Computed values

Within r2SCAN+rVV10, the etch step (*NH)2(*O)Si(OH) + HF(g) + H2O(g) → (*NH)(*O)SiF(OH) + *NH2 + H2O(g) (HF breaking the Si-N back bond, with H2O as the proton's relay) on a-Si2N2O (1.7 NH2 nm⁻², 3.4 OH nm⁻², 3.4 NH nm⁻²) (Si site with initial bond lengths Si-O 1.62, 1.66 Å and Si-N 1.70, 1.73 Å, breaking the 1.73 Å bond, 1.18 nm² cell) (remark: one patch of a glass that a learned potential made; one site of one small amorphous model; the surface is metastable, as it has a lower form) is found to have a change in zero-point energy from the adsorbed reactant to the transition state of -0.02 eV, a ZPE correction to the transition-state energy relative to the separated reactants of 0.15 eV and an E_coads(with ZPE) − E_coads(without ZPE) for both molecules before reaction of 0.17 eV.
the reaction HF* → F* + H* on Rh(211) was studied in harmonic transition-state theory on optB88-vdW//rev-vdW-DF2 (remark: the same calculation in rev-vdW-DF2 missed its lab check on barriers), where its decadic logarithm of the forward rate coefficient in s⁻¹ at 200 °C equals 9.4, its decadic logarithm of the forward rate coefficient in s⁻¹ at 300 °C equals 9.9, its decadic logarithm of the forward rate coefficient in s⁻¹ at 400 °C equals 10.3, its log10(k_rev/s⁻¹) at 300 °C, per site at unit coverages equals 4.7 and its log₁₀ of the surface reaction probability per collision from the gas phase at 300 °C equals -1.2.
Within harmonic transition-state theory on rev-vdW-DF2, the Ta(CH3)3Cl2 + AlCl3 → Ta(CH3)3Cl + AlCl4 reaction with all species adsorbed on Al-terminated Al3Ta(110) (remark: this method missed its lab check on barriers; the barrier may be too low, as DFT didn't follow the whole path) is found to have a log10(k_rev/s⁻¹) at 300 °C, per site at unit coverages of -4.1.
Within PBEsol, an adsorbed molybdenum cluster of 5 atoms on single-layer MoTe2 (best structure from the search, no reaction with the substrate) (remark: the same calculation in r2SCAN+rVV10 missed its lab check; rests on an intact structure that is metastable against reacting with the surface) is found to have a dissociation energy into adsorbed 3-atom and 2-atom clusters of 4.42 eV.
Within r2SCAN molecular dynamics, the recoil ejection of W from the surface of initially adsorbate-free W(110) slab with H added at an areal density of 14.2 nm⁻² (kick along the outward normal to the W atom, which has 10 W-W and 3 W-H bonds to the surface and lies 1.10 Å below the highest atom, 0.85 nm² cell at 0 K, one trajectory after a recoil of 11.39 eV) is found to have a normal kinetic energy of the W atom at 16.19 fs of 9.96 eV, a normal kinetic energy of the W atom at 31.59 fs of 8.29 eV, a normal kinetic energy of the W atom at 48.99 fs of 6.58 eV, a normal kinetic energy of the W atom at 69.98 fs of 4.62 eV, a normal kinetic energy of the W atom at 96.1 fs of 2.84 eV and a normal kinetic energy of the W atom at 129.1 fs of 1.67 eV.
Within LAK on r2SCAN geometries, an In atom (neighbours O at 2.12, 2.15, 2.17, 2.21 and 2.38 Å; H at 2.08 Å; nearest metal Ga at 2.92 Å; 2.08 Å from the defect) at an O vacancy holding one H (charge 0; as H on metal; the missing O was bonded to 2 In, 1 Ga and 1 Zn; nearest metals In at 1.9 Å, In at 2.0 Å, In at 2.6 Å, In at 2.8 Å and Ga at 3.4 Å) in amorphous phase of In-Ga-Zn-O with 2:3:1 cation stoichiometry (remark: a learned potential made the glass; this form is never the stable one in HSE06) is found to have a s-like net spin within the atom's PAW radius of 0.001 electrons, a p contribution to the atom's net spin in its projector augmented-wave (PAW) sphere of 0.000 electrons and a local d spin magnetization in the PAW sphere of 0.000 electrons.
Within B2GP-PLYP-D3(BJ)//ωB97X-D3(BJ), the gas-phase DI channel e⁻ + PtO(OH) → 2e⁻ + Pt(OH)⁺ + O (remark: not checked against measurements; spin-contaminated) is found to have a thermodynamic energy threshold E_thr at 0 K of 13.53 eV.
Within LDA on r2SCAN+rVV10 geometries, Hf(Zr) substitutional point defect at the 180° domain wall with (110) wall plane in FE orthorhombic Pca2_1 Hf0.5Zr0.5O2 (with the tetragonal pattern reversed and the polar layers in register, cations ordered in planes that alternate along c, charge 0, defect at (0, 0.5, 0.5) of the non-polar parent's cell, one defect per 74 Å² of wall) (remark: not checked against measurements) is found to have a trapping energy of the defect at the domain wall, positive if attractive of 0.006 eV and an abs(ΔE) between the two domains of 0.000 eV.
w-Al0.83Sc0.17N with mutually compensating cation and nitrogen vacancies (4.17% and 4.17% of the respective sublattices) (unstressed, disorder represented by a single Al38Sc8N46 quasirandom cell) was studied in r2SCAN+rVV10, where its a-axis length equals 3.202 angstrom and its c equals 4.951 angstrom.
A free-standing 1.16 nm thick (100) film of Nb (Im-3m) (7 atomic layers, 300 K, current along [011]) was studied in PBEsol + non-self-consistent spin-orbit coupling on rescaled r2SCAN geometries (remark: not checked against measurements), where its ballistic conductance per unit width G/W equals 16.6 G₀/nm, its ballistic conductance per unit cross-sectional area equals 1.12 ×10¹⁵ S/m², its ratio of ballistic conductance per cross-sectional area to that of the bulk equals 0.583 and its σ/σ_bulk in the constant relaxation time approximation with τ = τ_bulk equals 0.451.
An In atom (bonded to 6 O at 2.11 to 2.23 Å) in amorphous InGaZnO4 with a low mass density of 5.53 g cm⁻³ (defect-free, melt-quenched sample 3) was studied in HSE06 on r2SCAN geometries (remark: such values missed their lab check, which had only other elements; a learned potential made the glass), where its ¹¹⁵In quadrupolar coupling constant C_Q equals 207 MHz.
Within RPBE on r2SCAN geometries, vacancy-mediated aluminum diffusion in hexagonal TiB2 (P6/mmm, hexagonal) (substitutional on the Ti site, paired with V_Ti) (remark: the same calculation in r2SCAN missed its lab check; may not be converged with the cell's size) is found to have a Q at fixed vacancy concentration of 5.29 eV.